Simulation summary

[r²SCAN on HSE06 geometries] monoclinic ZrO2, vanadium dopant on a zirconium site, charge +2, spin 1/2, about C1 symmetry, nucleus: Zr with 7 O at 2.03 to 2.23 Å, 2.22 Å from the atom with the most spin (remark: hardly checked against measurements for such a metal; a lower, rearranged state exists; the isotropic part lacks core polarization; in a test radical the isotropic part was over 25% off the all-electron value): ⁹¹Zr anisotropic hyperfine coupling constant b (A∥ = a + 2b) = -0.50 MHz